Computed values

Within r2SCAN, BiRuSe (P21/c, monoclinic) is found to have a Bi-projected ⟨ω_ph⟩ of 107 cm-1, a Ru-projected ⟨ω_ph⟩ of 194 cm-1 and a Se-projected ⟨ω_ph⟩ of 191 cm-1. CuGaTeSe (I212121, orthorhombic) was studied in r²SCAN+rVV10, where its Cu-projected ⟨ω_ph⟩ equals 125 cm-1, its Ga-projected ⟨ω_ph⟩ equals 168 cm-1, its Te-projected ⟨ω_ph⟩ equals 125 cm-1 and its Se-projected ⟨ω_ph⟩ equals 157 cm-1. Within r2SCAN, Zr4Pt2N (Fd-3m, cubic) is found to have a Zr-projected ⟨ω_ph⟩ of 175 cm-1, a Pt-projected ⟨ω_ph⟩ of 97 cm-1 and a N-projected ⟨ω_ph⟩ of 432 cm-1. Within r²SCAN+rVV10, Ag2HgGeTe4 (I-4) is found to have an Ag-projected ⟨ω_ph⟩ of 79 cm-1, a Hg-projected ⟨ω_ph⟩ of 58 cm-1, a Ge-projected ⟨ω_ph⟩ of 173 cm-1 and a Te-projected ⟨ω_ph⟩ of 108 cm-1. Within r2SCAN, Ba6Ca2RuIr3O18 (Cm, monoclinic) is found to have an average phonon frequency of 290 cm-1, a Θ_D from the first moment of the phonon DOS of 557 K, a largest frequency gap in the phonon band structure of 35 cm-1, a phonon zero-point energy E_ZP of 54.0 meV atom⁻¹ and a specific isochoric heat capacity c_v at T = 298 K of 0.329 J/(g K). Within r2SCAN, K3FeO2 (P41212, tetragonal) is found to have a K-projected ⟨ω_ph⟩ of 116 cm-1, a Fe-projected ⟨ω_ph⟩ of 199 cm-1 and an O-projected ⟨ω_ph⟩ of 307 cm-1. FrK2Au3Bi2 (R-3m, rhombohedral) was studied in r²SCAN+rVV10, where its Fr-projected ⟨ω_ph⟩ equals 43 cm-1, its K-projected ⟨ω_ph⟩ equals 102 cm-1, its Au-projected ⟨ω_ph⟩ equals 57 cm-1 and its Bi-projected ⟨ω_ph⟩ equals 83 cm-1. Ba3YRu2O9 (P63/mmc, hexagonal) was studied in r2SCAN, where its Ba-projected ⟨ω_ph⟩ equals 90 cm-1, its Y-projected ⟨ω_ph⟩ equals 209 cm-1, its Ru-projected ⟨ω_ph⟩ equals 267 cm-1 and its O-projected ⟨ω_ph⟩ equals 380 cm-1. YCu3(OH)6Cl3 (P-3m1, trigonal) was studied in r2SCAN, where its Y-projected ⟨ω_ph⟩ equals 155 cm-1, its Cu-projected ⟨ω_ph⟩ equals 194 cm-1, its O-projected ⟨ω_ph⟩ equals 460 cm-1, its H-projected ⟨ω_ph⟩ equals 1662 cm-1 and its Cl-projected ⟨ω_ph⟩ equals 129 cm-1. Sr6Mg23 (Fm-3m, cubic) was studied in r2SCAN, where its Sr-projected ⟨ω_ph⟩ equals 86 cm-1 and its Mg-projected ⟨ω_ph⟩ equals 172 cm-1. Within r²SCAN+rVV10, Ca5MnSe6 (C2/m, monoclinic) is found to have a Ca-projected ⟨ω_ph⟩ of 182 cm-1, a Mn-projected ⟨ω_ph⟩ of 101 cm-1 and a Se-projected ⟨ω_ph⟩ of 130 cm-1. Within r2SCAN, LaRhAs (I41md, tetragonal) is found to have a La-projected ⟨ω_ph⟩ of 91 cm-1, a Rh-projected ⟨ω_ph⟩ of 119 cm-1 and an As-projected ⟨ω_ph⟩ of 165 cm-1. Ni6O7 (P-1) was studied in r²SCAN+U, where its Ni-projected ⟨ω_ph⟩ equals 250 cm-1 and its O-projected ⟨ω_ph⟩ equals 432 cm-1. α-sodium trioxovanadate(V) was studied in r2SCAN, where its Na-projected ⟨ω_ph⟩ equals 184 cm-1, its V-projected ⟨ω_ph⟩ equals 406 cm-1 and its O-projected ⟨ω_ph⟩ equals 427 cm-1. Mn2TeS6 (C2/m, monoclinic) was studied in r²SCAN+rVV10, where its Mn-projected ⟨ω_ph⟩ equals 226 cm-1, its Te-projected ⟨ω_ph⟩ equals 123 cm-1 and its S-projected ⟨ω_ph⟩ equals 235 cm-1. ferroelectric orthorhombic hafnium dioxide was studied in r2SCAN, where its Hf-projected ⟨ω_ph⟩ equals 165 cm-1 and its O-projected ⟨ω_ph⟩ equals 469 cm-1. Within r²SCAN+U, NaLiNi(PO4)F (P21/c, monoclinic) is found to have a Na-projected ⟨ω_ph⟩ of 175 cm-1, a Li-projected ⟨ω_ph⟩ of 393 cm-1, a Ni-projected ⟨ω_ph⟩ of 228 cm-1, a P-projected ⟨ω_ph⟩ of 647 cm-1, an O-projected ⟨ω_ph⟩ of 509 cm-1 and a F-projected ⟨ω_ph⟩ of 302 cm-1. ordered InAs0.25P0.75 (Amm2, orthorhombic) was studied in r²SCAN+rVV10, where its In-projected ⟨ω_ph⟩ equals 122 cm-1, its As-projected ⟨ω_ph⟩ equals 181 cm-1 and its P-projected ⟨ω_ph⟩ equals 289 cm-1. Within r2SCAN, RbZnBP2O8 (P-1, triclinic) is found to have a Rb-projected ⟨ω_ph⟩ of 66 cm-1, a Zn-projected ⟨ω_ph⟩ of 189 cm-1, a B-projected ⟨ω_ph⟩ of 838 cm-1, a P-projected ⟨ω_ph⟩ of 652 cm-1 and an O-projected ⟨ω_ph⟩ of 546 cm-1. phenakite-type lithium tetrafluoroberyllate was studied in r2SCAN, where its Li-projected ⟨ω_ph⟩ equals 438 cm-1, its Be-projected ⟨ω_ph⟩ equals 715 cm-1 and its F-projected ⟨ω_ph⟩ equals 303 cm-1. Within r2SCAN, InPO4·2H2O (P21/c, monoclinic) is found to have an In-projected ⟨ω_ph⟩ of 168 cm-1, a H-projected ⟨ω_ph⟩ of 1673 cm-1, a P-projected ⟨ω_ph⟩ of 640 cm-1 and an O-projected ⟨ω_ph⟩ of 479 cm-1. MgAu2F8 (P21/c) was studied in r2SCAN, where its Mg-projected ⟨ω_ph⟩ equals 318 cm-1, its Au-projected ⟨ω_ph⟩ equals 147 cm-1 and its F-projected ⟨ω_ph⟩ equals 322 cm-1. Within r²SCAN+rVV10, dithallium tritelluride (C2/c, monoclinic) is found to have a Tl-projected ⟨ω_ph⟩ of 37 cm-1 and a Te-projected ⟨ω_ph⟩ of 82 cm-1. LaLuO3 (R-3) was studied in r2SCAN, where its La-projected ⟨ω_ph⟩ equals 135 cm-1, its Lu-projected ⟨ω_ph⟩ equals 136 cm-1 and its O-projected ⟨ω_ph⟩ equals 366 cm-1.